Simulation summary

crystal	system	theory	remark	result
substitutional N_O defect at the (010) 180° domain wall of Pca2_1 Hf0.5Zr0.5O2	Pbca-like DW, reversed tetragonal mode, in-register polar layers, c-layered cations, q = -1, O site (CN = 3) at nonpolar parent position (0.25, 0.75, 0.25), ADW = 53 Å² per defect, DW motion via the through-cation-plane O path	HSE06 on r2SCAN+rVV10 geometries	not checked against measurements; uncorrected for its images' field, which can attract the wall	Ea for the wall step through the defect, easier direction 0.854 eV; Ea for the wall step through the defect, harder direction 0.912 eV; largest overall uphill energy for the domain wall to get past the defect, easier of the two directions 0.903 eV; overall DW propagation barrier across the defect site (harder direction) 0.942 eV
substitutional Zr_Hf defect at the (100) 180° domain wall of Pca2_1 HfO2	same tetragonal distortion in both domains, no polar-layer offset, q = 0, defect at nonpolar parent coordinates (0.5, 0, 0.5), 51 Å² of DW per defect, DW motion without O leaving its cation tetrahedron	PBEsol on r2SCAN+rVV10 geometries	not checked against measurements; the fixed cell favours places midway through a step; depends on the cell's width	Ea for the wall step through the defect, easier direction 0.302 eV; Ea for the wall step through the defect, harder direction 0.302 eV; largest overall uphill energy for the domain wall to get past the defect, easier of the two directions 0.324 eV; overall DW propagation barrier across the defect site (harder direction) 0.324 eV
Hf in place of Zr at the 180° domain wall on (110) in polar orthorhombic (Pca21) Hf0.5Zr0.5O2	with the tetragonal pattern reversed and the polar layers in register, cations ordered in planes that alternate along c, charge 0, defect at (0, 0.5, 0.5) of the non-polar parent's cell, one defect per 74 Å² of wall, wall moving with oxygen crossing the cation plane	r2SCAN+rVV10	not checked against measurements; depends on the cell's width	Ea for the wall step through the defect, easier direction 0.269 eV; Ea for the wall step through the defect, harder direction 0.269 eV; largest overall uphill energy for the domain wall to get past the defect, easier of the two directions 0.269 eV; overall DW propagation barrier across the defect site (harder direction) 0.269 eV; total barrier to moving the same area of domain wall with no defect present 0.245 eV
gallium substituting for aluminum at the 180-degree domain wall on (21-30) in wurtzite AlN	IDB*-type boundary kinked every 2½ cells, advancing by displacement of its kinks, defect in the 0 charge state, 123 Å² of wall per defect	HSE06 on r2SCAN+rVV10 geometries	not checked against measurements	Ea for the wall step through the defect, easier direction 1.486 eV; Ea for the wall step through the defect, harder direction 1.487 eV; largest overall uphill energy for the domain wall to get past the defect, easier of the two directions 1.610 eV; overall DW propagation barrier across the defect site (harder direction) 1.611 eV; total barrier to moving the same area of domain wall with no defect present 1.497 eV